Simulation summary

Calculations on RhCuNa2Cl6 (R3, no. 146) with DFT-PBEsol yield a volume of 22.4 Å³/atom.
Measurements on MgTe (wurtzite, P63mc) at ambient pressure find a density of 3.85 g/cm³. With DFT (r2SCAN), we obtain for NaCl-type magnesium telluride (1 GPa) a lattice constant a of 5.907 Å, a density of 4.896 g/cm³, a mean distance to the nearest neighbour of 2.953 Å, a shortest distance from Mg to its first shell of neighbours of 2.953 Å, a longest distance from Mg to its first shell of neighbours of 2.953 Å and a change in volume of -1.873 %.
Calculations on HfMgN2 (R-3m, no. 166) with DFT (r2SCAN) yield a volume of 11.1 Å³/atom.
Calculations on AlB2N3 (I-4m2, no. 119) (biaxial ε_∥ = +1%, (001) plane) with DFT (r2SCAN) (remark: without LO-TO splitting) yield a top optical phonon of 1111 cm-1.
Calculations on Hg3CdTe4 (P-4m2, no. 115) with N12 yield a volume of 35.2 Å³/atom.
Calculations on InAl2P2As (Imm2) with DFT-PBEsol yield a volume of 22.7 Å³/atom.
With DFT (r2SCAN), we obtain for PbCd2O4 (C2/m, no. 12) (remark: without LO-TO splitting) a top optical phonon of 576 cm-1.
With r2SCAN+D3(BJ), we obtain for AuAgS2 (C2/m, no. 12) (remark: without LO-TO splitting) a top optical phonon of 327 cm-1.